First-principles data

compound, system, method, remark, electric field in the film perpendicular to the interfaces (positive in the polarisation direction) [MV/cm]
orthorhombic (Pca2_1) ZrO₂(001) ferroelectric capacitor with W(110) electrodes at zero bias, "8 cation planes thick, bcc W strained to fit the film, abrupt single-domain model, polarization counted from cubic fluorite, with 1/2 O added for each outermost cation at its top interface, polarized away from the top interface", r²SCAN+rVV10, not checked against measurements, 2.3
orthorhombic (Pca2_1) HfO₂(001) ferroelectric capacitor with W(110) electrodes at zero bias, "8 cation planes thick, bcc W strained to fit the film, abrupt single-domain model, polarization counted from cubic fluorite, with 1/2 O removed and 1/2 N added for each outermost cation at its top interface, polarized away from the top interface", PBEsol on r²SCAN+rVV10 geometries, not checked against measurements, 3.0
orthorhombic (Pca2_1) Hf₀.₅Zr₀.₅O₂(001) ferroelectric capacitor with Nb(110) electrodes at zero bias, "thickness 8 cation planes, chemically ordered alloy, bcc-Nb strained in plane to the ferroelectric, atomically sharp interfaces, monodomain, polarization with respect to the cubic fluorite phase", LDA on r²SCAN+rVV10 geometries, not checked against measurements, -0.1
Ir(001)/Pca2_1-Hf₀.₅Zr₀.₅O₂(001)/Ir(001) junction in short circuit, "single-domain ordered-alloy film of 8 cation layers, abrupt interfaces, fcc-Ir coherently strained to the film, cubic fluorite as the polarization reference", r²SCAN+rVV10, not checked against measurements; the electrode is strained by up to 7.4%; an electrode reconstructed, 4.7